Computed values

Calculations on a defect pair of a Mg-for-Zr substitution and a Nb-for-Zr substitution in monoclinic zirconium dioxide (charge -2, spin 1/2, about C1 symmetry, nucleus: Zr with 7 O at 2.06 to 2.28 Å, 3.44 Å from the atom with the most spin) with HSE06 hybrid DFT (remark: hardly checked against measurements for such a metal; the isotropic part is numerically unsure by about 3 MHz; the isotropic part lacks core polarization) yield an isotropic ⁹¹Zr hyperfine coupling a of -11.0 MHz.